Rb2GdYS4 in P-3m1 | r2SCAN+rVV10 | electron mass (in the ab plane): 0.64 m_e | electron mass (along c): 0.72 m_e
Sr4RhO6 in R-3c | DFT (r2SCAN) | magnetisation: 0.072 T
Rb2LiAlH6 in P-3m1 | r2SCAN shifted to the HSE06 gap | refractive index at long wavelengths: 1.71 | electronic permittivity: 2.92 | refractive index at 589 nm: 1.75 | birefringence at long wavelengths: 0.017 | birefringence at 589 nm: 0.020 | Abbe number: 27
CsBa2VCl8 in P2/m | r2SCAN+U+rVV10 | electron density of states mass: 4.2 m_e | effective density of conduction states at 300 K: 2.2e+20 per cm³ | distance to the next conduction band of its spin: 1.51 eV | distance to the conduction bottom of the other spin: 1.19 eV | hole mass: 9.7 m_e | hole density of states mass: 5.1 m_e
Li2UO3 in Cmmm | r2SCAN+U | energy of formation: -2.83 eV per atom
Ba3Sc2WO9 in P-3m1 | r2SCAN+SOC | valence spin splitting: 0.00 meV | valence spin splitting coefficient α: 0.00 eV Å | conduction split off energy: 0.32 eV | conduction spin splitting: 0.00 meV | conduction spin splitting coefficient α: 0.00 eV Å
CeCoCd in Cmcm | DFT (r2SCAN) | mean interband ε2 from 800 to 2500 nm: 39
HgNpCl3 in P-1 | r2SCAN+rVV10 | mean Bader basin volume (Hg): 37.6 Å³ | mean Bader basin volume (Np): 21.0 Å³ | mean Bader basin volume (Cl): 30.1 Å³
Co3IrTe8 in C2/m, 193Ir nuclear gamma resonance (NGR) spectrum | r2SCAN+rVV10 | isomer shift against Ir metal (Ir): -0.37 mm/s
Zr2NiPdSn2 in Pm | r2SCAN+SOC | r2SCAN gap with the coupling: 0.36 eV
RbBi2(SeO3)F5 in P2_1/c | DFT (r2SCAN) | mean Bader charge (Rb): 0.91 e | mean Bader charge (Bi): 2.21 e | mean Bader charge (Se): 2.08 e | mean Bader charge (O): -1.16 e | mean Bader charge (F): -0.79 e
La4GeSb in P21/m | DFT (r2SCAN) | nearest neighbours (La–Ge): 3.02 Å | nearest neighbours (La–Sb): 3.26 Å